DFT results

Ge3 Pb1 S2 Se4 Sn2 (Amm2) was studied in SevenNet-0 (machine-learned potential) (remark: doubtful: the cell and its end members may not have kept one structure), where its excess enthalpy over a mechanical mixture of I4mm Pb2SnSSe2 and I4mm Ge2SnSSe2 equals -7.498 meV atom⁻¹.